Computed values

[HSE06 hybrid DFT] Al₂NiY [Cmmm], (1 0 0) slab, thickness t = 6.2 Å: E_vac − E_F = 4.09 eV
[r2SCAN meta-GGA] HfMg₄O₈Sn [F4̄3m], Sb replacing Sn, substitution level 1/4: lattice parameter along the a axis = 8.601 Å, avg. dopant–NN distance (4 neighbors) = 2.006 Å, volumetric strain based on volume per atom = 0.434 %